Task: estimate the r²SCAN result for AgInGeS4 (I-4).
Answer: εs 9.2

Task: estimate the r2SCAN+rVV10 result for Na₃SCl (R3c) (remark: without LO-TO splitting).
Answer: highest phonon wavenumber at q = 0 (without LO–TO splitting) 277 1/cm

Experimentally, RbMnCl3 (hexagonal, hexagonal BaTiO3 type, P63/mmc) has a formation enthalpy of -224.7 kcal/mol (298 K, solution calorimetry).
Task: estimate the r2SCAN+U+rVV10 result for cubic perovskite rubidium trichloromanganate.
Answer: E_f -1.94 eV/atom

Q: What does HSE give for half-Heusler titanium nickel stannide?
A: The calculated smallest direct gap is 1.59 eV.

Task: estimate the r²SCAN result for NaOH (P21).
Answer: calculated smallest direct gap 4.43 eV

Task: estimate the HSE result for LiBF3(BF4) (P3).
Answer: calculated smallest direct gap 9.84 eV

Task: estimate the r2SCAN, averaged at 300 K result for Pb₂CaLi₆O₆ (R-3).
Answer: average hole effective mass 5.18 mₑ

Task: estimate the r²SCAN result for AgI2Br2 (R-3m).
Answer: solar absorptance of a flat surface 66 %, plasmonic quality factor −ε1/ε2 at 633 nm 0.00, 633 nm reflectivity 24 % and light transmittance τv of a layer of thickness 10 nm under daylight illumination 32 %